Within r2SCAN, TiGeNOF9 in P213 is found to have an electronic permittivity by r2SCAN of 2.22.
AgInF4 in R-3m was studied in r2SCAN, where its electronic permittivity by r2SCAN equals 2.76.
I$_{2}$In in Pnna was studied in r2SCAN, where its electronic permittivity by r2SCAN equals 4.92.
ordered ZnSe$_{0.5}$S$_{0.5}$ in I$\bar{4}$2d was studied in r2SCAN, where its electronic permittivity by r2SCAN equals 5.91.